* ScBe₄C₂N (R3m): DFT (r2SCAN) formation energy per atom -0.71 eV/atom
* CuAl (P213): DFT-PBEsol formation energy per atom -0.16 eV/atom [observed: CuAl (C2/m): formation enthalpy -0.212 eV/atom (298 K)]
* LiAc₂AgAs₂Te (R3m): r²SCAN+rVV10 formation energy per atom -1.31 eV/atom
* KMg2SbTe (Pnma): HSE06+D3 formation energy per atom -0.81 eV/atom
* Cr₂Si (Cmcm): DFT (r2SCAN) formation energy per atom -0.13 eV/atom
* Fe₂Pd₃CuAl₆ (P4/mmm): DFT (r2SCAN) formation energy per atom -0.57 eV/atom
* MnSc₂HfSe₆ (C2/m): r²SCAN+rVV10 formation energy per atom -1.61 eV/atom
* FeOCl₂ (Immm): r²SCAN+U+rVV10 formation energy per atom -0.74 eV/atom